Calculated properties

- the reaction CH3CCHC(CH2)O* → CH2CCHC(CH2)O* + H* on Mo(110): RPBE//rev-vdW-DF2 energy barrier for the surface reaction from the adsorbed initial state 0.56 eV
- *HfHCl → *HfH + *Cl on the Hf/N-terminated HfN(100) facet: r2SCAN+rVV10//rev-vdW-DF2 (remark: the same calculation in rev-vdW-DF2 missed its lab check; the program warned about an electronic state) energy barrier for the surface reaction from the adsorbed initial state 1.14 eV
- decomposition of surface-bound PF₂ to surface-bound PF and fluorine adatom on Ir(111): rev-vdW-DF2 (remark: this method missed its lab check) energy barrier for the surface reaction from the adsorbed initial state 0.98 eV
- decomposition of surface-bound CH₃CH(CH₃)CH₂C(CH₃)CH₃ to surface-bound CH₃CH(CH₃)CHC(CH₃)CH₃ and hydrogen adatom on Ru(0001): r2SCAN+rVV10//rev-vdW-DF2 (remark: the same calculation in rev-vdW-DF2 missed its lab check) energy barrier for the surface reaction from the adsorbed initial state 0.27 eV
- HCHO(ads) → HCO(ads) + H(ads) on Si-terminated Mo₃Si(110): optB88-vdW//rev-vdW-DF2 (remark: the same calculation in rev-vdW-DF2 missed its lab check) energy barrier for the surface reaction from the adsorbed initial state 0.60 eV, E_TS − E(gas-phase reactant) -0.71 eV
- the reaction Mo(NH3)F5* → Mo(NH2)F5* + H* on Mo/N-terminated β-Mo2N(001): optB88-vdW//rev-vdW-DF2 (remark: the same calculation in rev-vdW-DF2 missed its lab check) energy barrier for the surface reaction from the adsorbed initial state 1.34 eV
- elementary step CH₃C(N)NC(CH)O* + * → CH₃C(N)N* + CHCO* on Cu(111): optB88-vdW//rev-vdW-DF2 (remark: the same calculation in rev-vdW-DF2 missed its lab check) energy barrier for the surface reaction from the adsorbed initial state 1.00 eV
- CHNH* → CH* + NH* on the Si-terminated (101̄1) surface of hexagonal MoSi₂: r2SCAN+rVV10//rev-vdW-DF2 (remark: the same calculation in rev-vdW-DF2 missed its lab check; the barrier may be too low, as DFT didn't follow the whole path) energy barrier for the surface reaction from the adsorbed initial state 1.20 eV
- surface reaction CH₃CH(a) → CH₃(a) + CH(a) on NiSi(010) terminated by both Ni and Si atoms (cell with b < a < c): optB88-vdW//rev-vdW-DF2 (remark: the same calculation in rev-vdW-DF2 missed its lab check; the surface itself rearranges) energy barrier for the surface reaction from the adsorbed initial state 1.72 eV
- SiHI₂(ads) → SiHI(ads) + I(ads) on Si-terminated CoSi₂(111): rev-vdW-DF2 (remark: this method missed its lab check) energy barrier for the surface reaction from the adsorbed initial state 0.01 eV
- the reaction Ti(NH3)Cl2* → Ti(NH3)Cl* + Cl* on N/Ti-terminated TiN(100): rev-vdW-DF2 (remark: this method missed its lab check; the top lies below the separated reactants or products) energy barrier for the surface reaction from the adsorbed initial state 1.11 eV
- decomposition of surface-bound CH₃Cl to surface-bound CH₃ and chlorine adatom on Rh(211): RPBE//rev-vdW-DF2 energy barrier for the surface reaction from the adsorbed initial state 0.69 eV, E_TS − E(gas-phase reactant) 0.55 eV
- reaction Ti(N(CH3)2)2(CH3)Cl* → Ti(N(CH3)2)2Cl* + CH3* on Al-terminated γ-TiAl(110): optB88-vdW//rev-vdW-DF2 (remark: the same calculation in rev-vdW-DF2 missed its lab check) energy barrier for the surface reaction from the adsorbed initial state 0.55 eV
- elementary step CH₂C(C)NC* → CH₂CC* + CN* on CoSi(100) with mixed Co/Si termination: rev-vdW-DF2 (remark: this method missed its lab check) energy barrier for the surface reaction from the adsorbed initial state 1.02 eV
- the reaction AlFI3* → AlI3* + F* on Al-terminated Al3Ti(110): optB88-vdW//rev-vdW-DF2 (remark: the same calculation in rev-vdW-DF2 missed its lab check; the path may rise further; only an estimate, as no saddle converged; further bonds break past the saddle) energy barrier for the surface reaction from the adsorbed initial state 0.90 eV
- reaction Ir(acac)(CO)* → Ir(acac)* + CO* on Al/Ir-terminated IrAl(110), acac: acetylacetonate: RPBE//rev-vdW-DF2 (remark: the barrier may be far too high, as the path may not begin at the reactant's lowest pose; the top lies below the separated reactants or products) energy barrier for the surface reaction from the adsorbed initial state -0.19 eV
- reaction Al(acac)I2* → Al(acac)I* + I* on Al-terminated θ-CuAl2(001), acac: acetylacetonate: RPBE//rev-vdW-DF2 (remark: an adsorbate has partly split) energy barrier for the surface reaction from the adsorbed initial state 0.04 eV
- SiFN(CH₃)₂* → N(CH₃)₂* + SiF* on Si-terminated PtSi(011) (b < a < c): RPBE//rev-vdW-DF2 energy barrier for the surface reaction from the adsorbed initial state 0.43 eV
- transfer of one O atom from adsorbed CH₃C(O)₂CHC(CH₃)O to the Ni(111) surface to leave adsorbed acetylacetonate, acac: acetylacetonate: optB88-vdW//rev-vdW-DF2 (remark: the same calculation in rev-vdW-DF2 missed its lab check) energy barrier for the surface reaction from the adsorbed initial state 0.07 eV